PtSn4 (#68) by r2SCAN => width of hyperbolic range 0.00 eV, mean interband ε2 from 800 to 2500 nm 62
FeNiRh6 (#123) by r2SCAN => width of hyperbolic range 0.00 eV, mean interband ε2 from 800 to 2500 nm 76
Ca2Ag6Al3 (R-3c) by r2SCAN => width of hyperbolic range 0.00 eV, mean interband ε2 from 800 to 2500 nm 49
YNiP (#194) by r2SCAN => width of hyperbolic range 0.00 eV, mean interband ε2 from 800 to 2500 nm 16
Fe3Ni4 (#71) by r2SCAN => width of hyperbolic range 0.00 eV, mean interband ε2 from 800 to 2500 nm 20
Sc3Ag4Ga2 (#12) by r2SCAN => width of hyperbolic range 0.00 eV, mean interband ε2 from 800 to 2500 nm 34
V4Ir2CN (#164) by r2SCAN => width of hyperbolic range 0.00 eV, mean interband ε2 from 800 to 2500 nm 52
BaPdGa (C2/m) by r2SCAN => width of hyperbolic range 0.00 eV, mean interband ε2 from 800 to 2500 nm 30
ScPdIn (#189) by r2SCAN => width of hyperbolic range 0.00 eV, mean interband ε2 from 800 to 2500 nm 29
HfAuZn2 (#123) by r2SCAN => width of hyperbolic range 0.00 eV, mean interband ε2 from 800 to 2500 nm 26
LaMgPdAg (#160) by r2SCAN => width of hyperbolic range 0.00 eV, mean interband ε2 from 800 to 2500 nm 26
MgIn4SnSe8 (#160) by r2SCAN+rVV10 => width of hyperbolic range 0.00 eV, mean interband ε2 from 800 to 2500 nm 1.8
Sc2ZrRh (#123) by r2SCAN => width of hyperbolic range 0.00 eV, mean interband ε2 from 800 to 2500 nm 38
Ca3Ag9In2 (Immm) by r2SCAN => width of hyperbolic range 0.00 eV, mean interband ε2 from 800 to 2500 nm 54
SrAuIn2 (P21/m) by r2SCAN => width of hyperbolic range 0.00 eV, mean interband ε2 from 800 to 2500 nm 32
Sr2PtAl7 (#115) by r2SCAN => width of hyperbolic range 0.00 eV, mean interband ε2 from 800 to 2500 nm 27
Lu2NiSn6 (#65) by r2SCAN => width of hyperbolic range 0.00 eV, mean interband ε2 from 800 to 2500 nm 41
Sc2ZrGa (#123) by r2SCAN => width of hyperbolic range 0.00 eV, mean interband ε2 from 800 to 2500 nm 32
Yb2Au3Sn2 (#166) by r2SCAN => width of hyperbolic range 0.00 eV, mean interband ε2 from 800 to 2500 nm 47
La3Zn4In7 (C2/m) by r2SCAN => width of hyperbolic range 0.00 eV, mean interband ε2 from 800 to 2500 nm 43
Y2IrSn (#11) by r2SCAN => width of hyperbolic range 0.00 eV, mean interband ε2 from 800 to 2500 nm 36
Pd5PtAl6 (Immm) by r2SCAN => width of hyperbolic range 0.00 eV, mean interband ε2 from 800 to 2500 nm 5.8
La3InAl2 (#164) by r2SCAN => width of hyperbolic range 0.00 eV, mean interband ε2 from 800 to 2500 nm 38
Mg5Pt (#51) by r2SCAN => width of hyperbolic range 0.00 eV, mean interband ε2 from 800 to 2500 nm 54
Ba2Pd3CuGe4 (#115) by r2SCAN => width of hyperbolic range 0.00 eV, mean interband ε2 from 800 to 2500 nm 34
La2AgO2 (#139) by r2SCAN => width of hyperbolic range 1.16 eV, mean interband ε2 from 800 to 2500 nm 3.0
HoPd2Si2 (#139) by r2SCAN => width of hyperbolic range 0.00 eV, mean interband ε2 from 800 to 2500 nm 27
Pt3Si4 (#12) by r2SCAN => width of hyperbolic range 0.00 eV, mean interband ε2 from 800 to 2500 nm 25
TbCo9Si4 (#140) by r2SCAN => width of hyperbolic range 0.00 eV, mean interband ε2 from 800 to 2500 nm 47
Sr2Au2Zn3 (#12) by r2SCAN => width of hyperbolic range 0.00 eV, mean interband ε2 from 800 to 2500 nm 39
Y2Ga3Sn3 (#47) by r2SCAN => width of hyperbolic range 0.00 eV, mean interband ε2 from 800 to 2500 nm 53
YNi3ZnAl (#10) by r2SCAN => width of hyperbolic range 0.00 eV, mean interband ε2 from 800 to 2500 nm 33